{"compound": "amorphous InGaZnO4 (cooled at 270 K/ps)", "system": "Ga atom (bonded to 4 O; 3.30 Å from the defect) at an O vacancy (charge +2; the missing O was bonded to 1 In, 1 Ga and 1 Zn; nearest metals In at 1.9 Å, Zn at 2.0 Å, Ga at 2.5 Å, Ga at 3.1 Å and Ga at 3.3 Å)", "method": "HSE06 on r2SCAN geometries", "remark": "such values missed their lab check; a learned potential made the glass", "C_Q(⁷¹Ga) [MHz]": 27.2}
{"compound": "amorphous indium gallium zinc oxide with an atomic ratio of In:Ga:Zn = 4:1:1", "system": "Ga atom (bonded to 4 O; to 6 O without the defect; 2.14 Å from the defect) at an O vacancy holding one H (charge +1; as H on metal; the missing O was bonded to 2 In, 1 Ga and 1 Zn; nearest metals In at 2.1 Å, Ga at 2.1 Å, In at 2.2 Å, Zn at 2.4 Å and Zn at 3.4 Å)", "method": "HSE06 on r2SCAN geometries", "remark": "such values missed their lab check; a learned potential made the glass", "C_Q(⁷¹Ga) [MHz]": -26.5}
{"compound": "amorphous In-Ga-O with In:Ga = 1:1", "system": "Ga atom (bonded to 5 O; 3.86 Å from the defect) at an O vacancy (charge +2; the missing O was bonded to 4 In; nearest metals In at 2.1 Å, In at 2.2 Å, In at 2.5 Å, In at 2.7 Å and Ga at 3.7 Å)", "method": "HSE06 on r2SCAN geometries", "remark": "such values missed their lab check; a learned potential made the glass", "C_Q(⁷¹Ga) [MHz]": -13.6}
{"compound": "amorphous indium gallium zinc oxide with an atomic ratio of In:Ga:Zn = 2:2:1", "system": "Ga atom (bonded to 4 O at 1.80 to 1.90 Å), defect-free, quenched sample 8", "method": "r2SCAN with semicore states", "remark": "such values missed their lab check; a learned potential made the glass", "C_Q(⁷¹Ga) [MHz]": 23.2}
{"compound": "amorphous Ga-Zn-O with Ga:Zn = 1:2", "system": "Ga atom (bonded to 4 O; 3.61 Å from the defect) at an O vacancy holding one H (charge +1; as H on metal; the missing O was bonded to 2 Ga and 2 Zn; nearest metals Ga at 1.7 Å, Zn at 2.5 Å, Zn at 2.7 Å, Zn at 3.4 Å and Ga at 3.6 Å)", "method": "LAK on r2SCAN geometries", "remark": "such values missed their lab check; a learned potential made the glass; includes a lasting rearrangement of the glass; the sign means little, as η is near 1", "C_Q(⁷¹Ga) [MHz]": 7.1}
{"compound": "Ga₂O₃ in the amorphous phase", "system": "Ga atom (bonded to 4 O; to 5 O without the defect; 3.80 Å from the defect) at interstitial H (charge -1; as H on metal; nearest metals Ga at 1.5 Å, Ga at 2.9 Å, Ga at 2.9 Å, Ga at 3.0 Å and Ga at 3.3 Å)", "method": "LAK on r2SCAN geometries", "remark": "such values missed their lab check; a learned potential made the glass; usually not the lowest form at this charge", "C_Q(⁷¹Ga) [MHz]": 10.4}
{"compound": "amorphous indium gallium zinc oxide with an atomic ratio of In:Ga:Zn = 2:1:2", "system": "Ga atom (bonded to 4 O at 1.83 to 1.92 Å), defect-free, quenched sample 3", "method": "r2SCAN with semicore states", "remark": "such values missed their lab check; a learned potential made the glass; the sign means little, as η is near 1", "C_Q(⁷¹Ga) [MHz]": -17.0}
{"compound": "amorphous In-Ga-O with In:Ga = 1:5", "system": "Ga atom (bonded to 5 O; 3.81 Å from the defect) at interstitial H (charge -1; as a hydroxyl; nearest metals Ga at 2.6 Å, Ga at 2.6 Å, Ga at 2.7 Å, Ga at 2.8 Å and Ga at 2.8 Å)", "method": "LAK on r2SCAN geometries", "remark": "such values missed their lab check; a learned potential made the glass; metals trap two of the electrons, and in HSE06 such forms are almost never as stable as charge +1; includes a lasting rearrangement of the glass", "C_Q(⁷¹Ga) [MHz]": 12.5}
{"compound": "amorphous indium gallium zinc oxide with an atomic ratio of In:Ga:Zn = 1:2:1", "system": "Ga atom (with a share of the trapped electrons; neighbours O at 1.90, 1.90 and 1.95 Å; nearest metal In at 2.60 Å; 2.38 Å from the defect) at interstitial H (charge -1; as a hydroxyl; nearest metals Ga at 2.4 Å, In at 2.5 Å, Ga at 2.8 Å, Ga at 2.9 Å and In at 3.0 Å)", "method": "HSE06 on r2SCAN geometries", "remark": "such values missed their lab check; a learned potential made the glass; it may ionize in a larger cell; metals trap two of the electrons, and in HSE06 such forms are almost never as stable as charge +1; includes a lasting rearrangement of the glass", "C_Q(⁷¹Ga) [MHz]": -19.8, "asymmetry parameter of the nuclear quadrupole interaction": 0.69}
{"compound": "amorphous In-Ga-Zn oxide (In:Ga:Zn = 4:2:3)", "system": "Ga atom (bonded to 4 O at 1.80 to 1.89 Å) (the lower in coupling of 2 such), defect-free, quenched sample 2", "method": "r2SCAN", "remark": "such values missed their lab check; a learned potential made the glass", "C_Q(⁷¹Ga) [MHz]": 15.5, "asymmetry parameter of the nuclear quadrupole interaction": 0.47}
{"compound": "amorphous indium gallium zinc oxide with an atomic ratio of In:Ga:Zn = 1:1:2", "system": "Ga atom (bonded to 4 O; 3.76 Å from the defect) at an O vacancy (charge 0; the missing O was bonded to 1 In, 1 Ga and 2 Zn; nearest metals Zn at 1.8 Å, Ga at 2.1 Å, In at 2.5 Å, Zn at 2.6 Å and Zn at 2.9 Å)", "method": "r2SCAN", "remark": "such values missed their lab check; a learned potential made the glass", "C_Q(⁷¹Ga) [MHz]": -12.0, "asymmetry parameter of the nuclear quadrupole interaction": 0.72}
{"compound": "amorphous Ga-Zn-O with Ga:Zn = 1:1", "system": "Ga atom (bonded to 4 O at 1.83 to 1.86 Å), defect-free, quenched sample 1", "method": "HSE06 on r2SCAN geometries", "remark": "such values missed their lab check; a learned potential made the glass", "C_Q(⁷¹Ga) [MHz]": 11.2}
{"compound": "amorphous Ga-Zn-O with Ga:Zn = 2:1", "system": "Ga atom (bonded to 4 O; 3.64 Å from the defect) at an O vacancy (charge 0; the missing O was bonded to 2 Ga and 2 Zn; nearest metals Ga at 1.4 Å, Ga at 1.6 Å, Zn at 2.1 Å, Zn at 2.6 Å and Ga at 3.4 Å)", "method": "LAK on r2SCAN geometries", "remark": "such values missed their lab check; a learned potential made the glass", "C_Q(⁷¹Ga) [MHz]": 17.3}
{"compound": "amorphous indium gallium zinc oxide with an atomic ratio of In:Ga:Zn = 1:3:2", "system": "Ga atom (bonded to 4 O; 3.62 Å from the defect) at an O vacancy holding one H (charge -1; as H on metal; the missing O was bonded to 2 In, 1 Ga and 1 Zn; nearest metals Ga at 1.8 Å, In at 1.9 Å, Zn at 2.6 Å, In at 3.0 Å and Ga at 3.6 Å)", "method": "r2SCAN", "remark": "such values missed their lab check; a learned potential made the glass; it may ionize in a larger cell; metals trap two of the electrons, and in HSE06 such forms are almost never as stable as charge +1", "C_Q(⁷¹Ga) [MHz]": -17.1, "asymmetry parameter of the nuclear quadrupole interaction": 0.50}
{"compound": "amorphous indium gallium zinc oxide with an atomic ratio of In:Ga:Zn = 2:1:1", "system": "Ga atom (bonded to 5 O; 2.48 Å from the defect) at an O vacancy (charge 0; the missing O was bonded to 2 Ga and 1 Zn; nearest metals Zn at 1.5 Å, Ga at 1.6 Å, Ga at 2.3 Å, Ga at 2.5 Å and Ga at 3.4 Å)", "method": "r2SCAN", "remark": "such values missed their lab check; a learned potential made the glass", "C_Q(⁷¹Ga) [MHz]": -10.1, "asymmetry parameter of the nuclear quadrupole interaction": 0.84}
{"compound": "amorphous In-Ga oxide (In:Ga = 3:1)", "system": "Ga atom (neighbours O at 1.80, 1.85 and 1.88 Å; H at 1.58 Å; nearest metal In at 2.99 Å; 1.58 Å from the defect) at an O vacancy holding one H (charge -1; as H on metal; the missing O was bonded to 1 In and 2 Ga; nearest metals Ga at 1.8 Å, In at 2.0 Å, Ga at 2.7 Å, Ga at 3.0 Å and Ga at 3.5 Å)", "method": "LAK on r2SCAN geometries", "remark": "such values missed their lab check; a learned potential made the glass; it may ionize in a larger cell; metals trap two of the electrons, and in HSE06 such forms are almost never as stable as charge +1", "C_Q(⁷¹Ga) [MHz]": 14.6, "asymmetry parameter of the nuclear quadrupole interaction": 0.65}
{"compound": "amorphous indium gallium zinc oxide with an atomic ratio of In:Ga:Zn = 5:1:3", "system": "Ga atom (with a share of the trapped electrons; neighbours O at 1.86, 1.91 and 1.94 Å; nearest metal Zn at 2.38 Å; 1.71 Å from the defect) at an O vacancy (charge 0; the missing O was bonded to 2 In, 1 Ga and 1 Zn; nearest metals Ga at 1.7 Å, Zn at 1.7 Å, In at 2.5 Å, In at 3.0 Å and Ga at 3.5 Å)", "method": "LAK on r2SCAN geometries", "remark": "such values missed their lab check; a learned potential made the glass", "C_Q(⁷¹Ga) [MHz]": -27.7, "asymmetry parameter of the nuclear quadrupole interaction": 0.40}
{"compound": "amorphous indium gallium zinc oxide with an atomic ratio of In:Ga:Zn = 2:3:1", "system": "Ga atom (bonded to 5 O at 1.84 to 2.10 Å), defect-free, quenched sample 2", "method": "r2SCAN", "remark": "such values missed their lab check; a learned potential made the glass", "C_Q(⁷¹Ga) [MHz]": -22.7, "asymmetry parameter of the nuclear quadrupole interaction": 0.61}
{"compound": "amorphous In-Ga-O with In:Ga = 2:1", "system": "Ga atom (bonded to 5 O; 3.84 Å from the defect) at an O vacancy (charge 0; the missing O was bonded to 4 In; nearest metals In at 1.9 Å, In at 2.1 Å, In at 2.2 Å, In at 2.6 Å and In at 3.6 Å)", "method": "HSE06 on r2SCAN geometries", "remark": "such values missed their lab check; a learned potential made the glass; it may ionize in a larger cell; the sign means little, as η is near 1", "C_Q(⁷¹Ga) [MHz]": -8.0}
{"compound": "amorphous In-Ga-Zn oxide (In:Ga:Zn = 3:1:2)", "system": "Ga atom (bonded to 5 O at 1.82 to 2.12 Å), defect-free, quenched sample 1", "method": "LAK on r2SCAN geometries", "remark": "such values missed their lab check; a learned potential made the glass", "C_Q(⁷¹Ga) [MHz]": -17.9}
{"compound": "amorphous indium gallium zinc oxide with an atomic ratio of In:Ga:Zn = 3:2:1", "system": "Ga atom (bonded to 4 O; 3.70 Å from the defect) at an O vacancy (charge +2; the missing O was bonded to 3 In and 1 Ga; nearest metals In at 2.1 Å, In at 2.5 Å, In at 2.5 Å, Ga at 2.8 Å and Ga at 3.7 Å)", "method": "r2SCAN", "remark": "such values missed their lab check; a learned potential made the glass", "C_Q(⁷¹Ga) [MHz]": -19.5, "asymmetry parameter of the nuclear quadrupole interaction": 0.14}